OFR2 gives WNb7 (#139) a V/N of 17.4 Å³ per atom.
r2SCAN gives Ir2O3 (R-3c) a formation energy of -0.48 eV atom⁻¹.
SevenNet-0 (machine-learned potential) predicts that AlCdLiS3 (#8) (remark: without LO-TO splitting) has a highest phonon wavenumber at q = 0 (without LO–TO splitting) of 443 1/cm.
HSE06 gives cubic barium titanate a highest phonon frequency at q = 0 for the cell used in the calculation of 771.3 1/cm.
PET-OMat-S (machine-learned potential) gives Ga7Ag (#225) a lowest optical-branch frequency at the BZ center (negative for an imaginary mode) of 34.05 1/cm.
PBEsol predicts that In4N3As (#156) has a lowest optical-branch frequency at the BZ center (negative for an imaginary mode) of 32.82 1/cm.
vdW-DF3-opt1 predicts that AgPt8 (#139) has a V/N of 15.4 Å³ per atom.
LAK predicts that tetragonal yttrium niobate (remark: doubtful: it includes the strain energy of another functional's geometry) has a formation energy of -3.59 eV atom⁻¹.